TiTaAl4 (Amm2), neutral Al vacancy (site 1 of 4), 36-atom cell, from the pure elements; DFT-r2SCAN; energy of formation 1.66 eV
cubic AlFeCo$_2$ (Fm$\bar{3}$m, No. 225), neutral V$_{\mathrm{Al}}$, 32-atom cell, chemical potentials of the pure elements; DFT-PBEsol; energy of formation 3.56 eV
HfMoN2 (P-6m2), neutral N vacancy (next to 3 Hf and 2 Mo), 32-atom cell, from the pure elements; DFT-PBEsol; energy of formation 2.10 eV
tetragonal ordered Ba$_{0.5}$Sr$_{0.5}$Cl$_2$ (P4/mmm, No. 123), neutral Cl$_{\mathrm{i}}$, 24-atom cell, chemical potentials of the pure elements; MACE-MPA-0 (machine-learned potential); energy of formation -0.16 eV
rhombohedral Ge$_4$SSe$_2$Te (R3m, No. 160), neutral Te$_{\mathrm{i}}$, 32-atom cell, chemical potentials of the pure elements; optB88-vdW (remark: doubtful: it includes the strain energy of another functional's geometry); energy of formation 2.03 eV
rhombohedral AlGa$_2$InO$_6$ (R3, No. 146), neutral Al$_{\mathrm{In}}$, 40-atom cell, chemical potentials of the pure elements; DFT (LDA) (remark: doubtful: it includes the strain energy of another functional's geometry); energy of formation -3.32 eV
monoclinic ordered Zr$_{0.5}$Ti$_{0.5}$O$_2$ (P2$_1$/m, No. 11), neutral V$_{\mathrm{O}}$ (site 3 of 4), 24-atom cell, chemical potentials of the pure elements; DFT-PBEsol; energy of formation 5.38 eV
PtTl2 (I4/mcm), neutral Tl-on-Pt antisite, 24-atom cell, Tl-rich; PET-OMat-S (machine-learned potential); energy of formation 0.85 eV
alpha-GeSe (Pnma), neutral Ge vacancy, 32-atom cell, Se-rich; MACE-MPA-0 (machine-learned potential) (remark: doubtful: it includes the strain energy of another functional's geometry); energy of formation 0.04 eV
Na2AgCuO4 (Pm), neutral Cu-on-Ag antisite, under +0.5% of biaxial strain in the (100) plane (on the ordered crystal's own axes), 32-atom cell, from the pure elements; MACE-MPA-0 (machine-learned potential); energy of formation -1.42 eV
hexagonal MoNbN$_2$ (P$\bar{6}$m2, No. 187), neutral V$_{\mathrm{Mo}}$, 36-atom cell, chemical potentials of the pure elements; r2SCAN+rVV10; energy of formation -0.39 eV
trigonal Ge$_2$Si (P3m1, No. 156), neutral Si$_{\mathrm{Ge}}$ (site 3 of 8), 36-atom simulation cell, Si-rich chemical potentials; PET-OMat-S (machine-learned potential); energy of formation 0.05 eV
triclinic ordered AlAs$_{0.5}$Sb$_{0.5}$ (P1, No. 1), neutral Sb$_{\mathrm{Al}}$ (site 2 of 6), 24-atom cell, chemical potentials of the pure elements; SCAN (remark: doubtful: it includes the strain energy of another functional's geometry); energy of formation 2.01 eV
HfZrSe4, neutral Zr vacancy in a sheet, 24-atom cell, from the pure elements; PET-OMat-S (machine-learned potential) (remark: doubtful: the cell's symmetry or starting geometry may have kept it from a lower structure); energy of formation 7.10 eV
rhombohedral Sb (R-3m), neutral B interstitial, 32-atom cell, from the pure elements; vdW-DF-C09 (remark: doubtful: it includes the strain energy of another functional's geometry); energy of formation 2.81 eV
orthorhombic AlPt$_2$Ti$_2$As (Pmn2$_1$, No. 31), neutral Al$_{\mathrm{Ti}}$ (next to 2 Al, 3 As, 6 Pt and 4 Ti), 24-atom cell, chemical potentials of the pure elements; DFT-PBEsol; energy of formation 1.95 eV
cubic ordered Zn$_{0.25}$Cd$_{0.75}$O (P$\bar{4}$3m, No. 215), neutral V$_{\mathrm{Zn}}$, 32-atom cell, chemical potentials of the pure elements; DFT-PBE; energy of formation 5.54 eV
monoclinic ordered In$_{0.8}$Al$_{0.2}$P (Cm, No. 8), neutral V$_{\mathrm{P}}$ (site 2 of 5), 30-atom cell, chemical potentials of the pure elements; DFT (LDA) (remark: doubtful: it includes the strain energy of another functional's geometry); energy of formation 2.62 eV
Hf2Te3S3, neutral Hf vacancy (site 1 of 2) in a sheet, 32-atom cell, from the pure elements; WC (remark: doubtful: it includes the strain energy of another functional's geometry); energy of formation 4.90 eV
rhombohedral Pb$_2$La$_3$Ca$_3$ (R$\bar{3}$m, No. 166), neutral V$_{\mathrm{La}}$, 32-atom cell, chemical potentials of the pure elements; PET-OMat-S (machine-learned potential); energy of formation 0.91 eV
monoclinic ordered InAs$_{0.4}$Sb$_{0.6}$ (Cm, No. 8), neutral V$_{\mathrm{As}}$ (site 1 of 2), 30-atom cell, chemical potentials of the pure elements; DFT-r2SCAN (remark: doubtful); energy of formation 2.56 eV
monoclinic Ti$_2$ZrHf$_2$N$_5$ (C2/m, No. 12), neutral V$_{\mathrm{N}}$ (next to 3 Hf, 2 Ti and 1 Zr), 30-atom cell, chemical potentials of the pure elements; DFT-PBEsol; energy of formation 3.30 eV
trigonal GeSi$_3$C$_3$Sn (P3m1, No. 156), neutral V$_{\mathrm{Ge}}$, 32-atom cell, chemical potentials of the pure elements; DFT-PBEsol (remark: doubtful); energy of formation -1.11 eV
tetragonal Ru$_2$CaGe$_2$ (I4/mmm, No. 139), neutral Ca$_{\mathrm{Ru}}$, 25-atom cell, chemical potentials of the pure elements; DFT-PBE; energy of formation 1.99 eV
hexagonal GaIn$_6$Sb (P$\bar{6}$m2, No. 187), neutral H$_{\mathrm{i}}$, 24-atom cell, chemical potentials of the pure elements; DFT-PBE; energy of formation 0.48 eV
Pb4SSe3 (Pmmm), neutral Se-on-Pb antisite (site 3 of 3), 32-atom cell, from the pure elements; PET-OMat-S (machine-learned potential); energy of formation 2.48 eV
monoclinic Si$_2$CGe (Cm, No. 8), neutral V$_{\mathrm{Si}}$ (site 1 of 6), 36-atom cell, chemical potentials of the pure elements; DFT-PBE (remark: doubtful: it includes the strain energy of another functional's geometry); energy of formation -0.35 eV
monoclinic NiPdTi$_2$Si$_4$ (Pm, No. 6), neutral Pd$_{\mathrm{Si}}$ (next to 2 Ni, 1 Pd, 3 Si and 4 Ti), 32-atom cell, chemical potentials of the pure elements; DFT-r2SCAN (remark: doubtful: it includes the strain energy of another functional's geometry); energy of formation 0.15 eV
h-MgO (P63/mmc), neutral Mg interstitial, 32-atom cell, Mg-rich; PBE+D3(BJ) (remark: doubtful: it includes the strain energy of another functional's geometry); energy of formation 5.70 eV
trigonal MoWS$_3$Se (P3m1, No. 156), neutral S$_{\mathrm{Mo}}$ (next to 6 S), 36-atom cell, chemical potentials of the pure elements; PBE+D3(BJ); energy of formation 5.65 eV
orthorhombic ZnMg$_2$S$_3$ (Immm, No. 71), neutral V$_{\mathrm{Mg}}$, 30-atom cell, chemical potentials of the pure elements; DFT-PBE; energy of formation 4.75 eV
hexagonal WSeTe (P$\bar{6}$m2, No. 187), neutral Te$_{\mathrm{Se}}$ (site 1 of 2), 36-atom cell, chemical potentials of the pure elements; rev-vdW-DF2; energy of formation 0.68 eV